Calculated properties

tetragonal ZnCN2 (100) with a hexagonal NdGa2 (10-11) overlayer; r2SCAN+rVV10 (remark: this method failed a lab check: work of separation); work per unit area to separate the interface into two free surfaces: 0.812 J/m²
rhombohedral PtCoO2 (0001)/TiO2 (101) (I4_1/amd) stack; r2SCAN+rVV10 with HSE06 band edges (remark: this method failed a lab check: a barrier's change between two metals on one substrate); electron injection barrier: 0.574 eV; hole injection barrier: 3.02 eV